| Crystal | Case | Method | Remark | Result |
|---|---|---|---|---|
| amorphous HfO₂ with 6.7 OH per nm² plus the O-MoOF₃* groups left by O-H* + MoOF₄ → O-MoOF₃* + HF | H2 adsorbed, 1.19 nm² cell, gas at 10 Pa | transition-state theory on r²SCAN+rVV10 | not checked against measurements; one patch of a glass that a learned potential made; the precursor's own reaction is doubtful | log10 of the equilibrium fractional coverage by the intact molecule, ignoring reactions (250 °C) -7.9 |
| Cu(111) (clean surface) | reaction TiI4 → TiI3* + I* at a full inhibitor layer of butanethiol (bound by BuSH → C4H9S* + ½ H2; 6.1 per nm²), less one molecule per cell,, 1.48 nm² cell | r²SCAN+rVV10 | not checked against measurements; includes a rearrangement of the surface; other bonds change too; the inhibitors move aside, over an unknown barrier | reaction energy (from the separated reactants to the adsorbed products) -0.49 eV |
| bare W(110) | reaction Hf(OiPr)4 → C12H27HfO4* + H* (by C-H scission; Hf(OiPr)4 = tetraisopropoxohafnium) at a full inhibitor layer of butanethiol (bound by BuSH → C4H9S* + ½ H2; 6.1 per nm²), less one molecule per cell,, 1.48 nm² cell | r²SCAN+rVV10 | not checked against measurements; the reference layer relaxed to a lower form | transition-state energy (relative to the separated reactants) 0.64 eV; activation barrier (from the adsorbed state) 1.39 eV; shift of the transition-state energy by the inhibitor (inhibited less uninhibited surface, each at its best site) 3.99 eV; reaction energy (from the separated reactants to the adsorbed products) 0.11 eV |
| amorphous Si₃N₄ with 4.3 NH₂ and 4.3 NH per 100 Å² of surface | reaction [C6H5O]* + Hf(NMe2)4 → NMe2* + [C6H5O]Hf(NMe2)3 (Hf(NMe2)4 = tetrakis(dimethylamido)hafnium) at a full inhibitor layer of phenol (bound by phenol → C6H5O* + H*; 1.7 per nm²), less one molecule per cell,, 1.16 nm² cell | optB88-vdW//r²SCAN+rVV10 | not checked against measurements; its edge-sharing tetrahedra may be unusually reactive; one patch of a glass that a learned potential made; the slab has a lower form | reaction energy (from the separated reactants to the adsorbed products) -1.51 eV; reaction energy (from the separated reactants to the separated products) -0.13 eV |
| native cobalt oxide, modelled as wurtzite CoO(0001) with 5.7 bridging OH/nm² | reaction HfCl4 → HfCl3* + Cl* at a full inhibitor layer of (dimethylamino)trimethylsilane (bound by SiMe3(NMe2) + H* → SiC3H9* + C2H7N; 2.8 per nm²), less one molecule per cell,, 1.40 nm² cell | r²SCAN+rVV10 | - | Bader charge of the reacting Co atom at the transition state 1.23 e; Bader charge of the reacting O atom at the transition state -1.28 e; Bader charge of the reacting Hf atom at the transition state 2.56 e; Bader charge of the reacting Cl atom at the transition state -0.70 e |
| clean (111) surface of copper in comparison with amorphous SiO₂ bearing 4.1 OH per square nanometer | initial uptake of triisobutylaluminium with no inhibitor, precursor at 10 Pa | transition-state theory on r²SCAN+rVV10 (no better than guessing on published processes) | this method missed its lab check on sticking probabilities; first steps on ideal surfaces, not a film's selectivity; one patch of a glass that a learned potential made; the slab has a lower form; this approach missed its lab check on selectivity; uptake on Cu(111) may be too high | log10 of the uptake rate on Cu(111) over that on SiO2 (150 °C) 0.0; log10 of the uptake rate on Cu(111) over that on SiO2 (250 °C) 0.0; log10 of the uptake rate on Cu(111) over that on SiO2 (350 °C) 0.0 |
| bare TiN(100) surface | SiH3(NSi2H6) adsorbed on a full inhibitor layer of butanethiol (bound by BuSH → C4H9S* + ½ H2; 5.6 per nm²), less one molecule per cell,, 1.78 nm² cell | optB88-vdW//r²SCAN+rVV10 | not checked against measurements; its electronic state is in doubt; the reference layer relaxed to a lower form | molecular adsorption energy (negative if bound) -0.56 eV |
| Ru(101̄0) (clean surface) | tetrakis(dimethylamido)hafnium adsorbed on a full inhibitor layer of aniline (bound by aniline → C6H6N* + ½ H2; 3.3 per nm²), less one molecule per cell,, 0.92 nm² cell | rev-vdW-DF2//r²SCAN+rVV10 | not checked against measurements; crowded by its periodic images; its electronic state is in doubt; r2SCAN+rVV10's magnetism here may be an artefact | molecular adsorption energy (negative if bound) -1.10 eV |
| α-cristobalite SiO2(101) with 4.9 OCH3 per nm² | reaction Ru(tmm)(CO)3 → Ru(tmm)(CO)2* + CO (Ru(tmm)(CO)3 = tricarbonyl(trimethylenemethane)ruthenium), 1.63 nm² cell, gas at 10 Pa | transition-state theory on HSE06-D3(BJ)//r²SCAN+rVV10 | r2SCAN+rVV10 missed its lab check on sticking probabilities | Arrhenius activation energy of the reaction from the adsorbed state (250 °C) 1.86 eV; log10 of the rate constant of the reaction from the adsorbed state in s⁻¹ (250 °C) -5.1; log10 of the reverse rate constant in s⁻¹ (250 °C) 8.5; log10 of the reaction probability per collision (250 °C) -18.1 |
| bare Mo(110) | reaction Mo(CO)6 → Mo(CO)5* + CO* at a full inhibitor layer of butyltrihydroxysilane (bound by Si(nBu)(OH)3 → SiC4H11O3* + ½ H2; 5.2 per nm²), less one molecule per cell,, 1.54 nm² cell, gas at 10 Pa | transition-state theory on optB88-vdW//r²SCAN+rVV10 | not checked against measurements; from a constrained structure, not a true saddle; the reference layer relaxed to a lower form; with estimated vibrations | Arrhenius activation energy of the reaction from the adsorbed state (250 °C) 4.50 eV; log10 of the rate constant of the reaction from the adsorbed state in s⁻¹ (250 °C) -34.4; log10 of the reaction probability per collision (250 °C) -45.7 |
| amorphous MoO₃ with 4.1 OH/nm² (native-oxide model for Mo) after O-H* + MoO₂Br₂ → O-MoO₂Br* + HBr | H2 adsorbed, 1.46 nm² cell, gas at 10 Pa | transition-state theory on optB88-vdW//r²SCAN+rVV10 | not checked against measurements; one patch of a glass that a learned potential made; the precursor's own reaction is doubtful | log10 of the equilibrium fractional coverage by the intact molecule, ignoring reactions (250 °C) -6.8 |
| amorphous Al₂O₃ film surface with an areal OH density of 7.2/nm² | reaction [C8H19O3P]* + Mo(CO)6 → [C8H19O3P]Mo(CO)5* + CO at a full inhibitor layer of octylphosphonic acid (bound by OctPO3H2 → OctPO3H2*; 4.5 per nm²), 1.11 nm² cell, gas at 10 Pa | transition-state theory on r²SCAN+rVV10 | not checked against measurements; from a constrained structure, not a true saddle; one patch of a glass that a learned potential made; the reference layer relaxed to a lower form; the slab has a lower form; with estimated vibrations | Arrhenius activation energy of the reaction from the adsorbed state (250 °C) 4.97 eV; log10 of the prefactor of the reaction from the adsorbed state in s⁻¹ (250 °C) 12.3; log10 of the rate constant of the reaction from the adsorbed state in s⁻¹ (250 °C) -35.6; log10 of the reaction probability per collision (250 °C) -48.1 |
| GaN(0001) fully covered by OH and H₂O in a 3:1 ratio, one per top Ga site | reaction Ru(tmm)(CO)3 → Ru(tmm)(CO)2* + CO (Ru(tmm)(CO)3 = tricarbonyl(trimethylenemethane)ruthenium), 1.05 nm² cell, gas at 10 Pa | transition-state theory on HSE06-D3(BJ)//r²SCAN+rVV10 | r2SCAN+rVV10 missed its lab check on sticking probabilities; the polar slab has an unscreened field; the slab has a lower form | log10 of the net rate per site in s⁻¹, ignoring competing reactions (150 °C) -14.9; log10 of the net rate per site in s⁻¹, ignoring competing reactions (250 °C) -12.0; log10 of the net rate per site in s⁻¹, ignoring competing reactions (350 °C) -10.1; log10 of the net rate per site in s⁻¹, ignoring competing reactions (450 °C) -8.6 |
| amorphous-like RuO₂ layer on Ru(0001) with 3.8 surface OH per nm² (modelling Ru's native oxide) | inhibitor layer of 3-hexyne (bound by hexyne → C6H10*), 1.57 nm² cell | rev-vdW-DF2//r²SCAN+rVV10 | r2SCAN+rVV10 missed its lab check on layers' densities and losses; its electronic state is in doubt; one more molecule would fit; one patch of a glass that a learned potential made | reaction energy per added molecule (from 0 to 0.6 per nm²) -3.10 eV |
| Si0.5Ge0.5(100), with OH on each dimer's Si and H on its Ge, on alternate sides of the row | reaction Ge-H* + Ru(tmm)(CO)3 → Ge-Ru(CO)3(tmm·H)* (Ru(tmm)(CO)3 = tricarbonyl(trimethylenemethane)ruthenium), 1.22 nm² cell, gas at 10 Pa | transition-state theory on rev-vdW-DF2//r²SCAN+rVV10 | this method missed its lab check on sticking probabilities; one random arrangement of the alloy | log10 of the net rate per site in s⁻¹, ignoring competing reactions (150 °C) -14.0; log10 of the net rate per site in s⁻¹, ignoring competing reactions (250 °C) -11.5; log10 of the net rate per site in s⁻¹, ignoring competing reactions (350 °C) -9.8; log10 of the net rate per site in s⁻¹, ignoring competing reactions (450 °C) -9.5 |
| amorphous TiO₂ (4.1 OH/nm²) after O-H* + RuCp2 → O-Ru(C₅H₅)* + CpH | reaction Ru(C5H5)* + H2 → RuH(C5H5)* + H* (with that H on an atom that held the fragment), 1.46 nm² cell | r²SCAN+rVV10 | not checked against measurements; a lower path may exist; includes a rearrangement of the surface; one patch of a glass that a learned potential made | activation barrier (from the adsorbed state) 1.08 eV |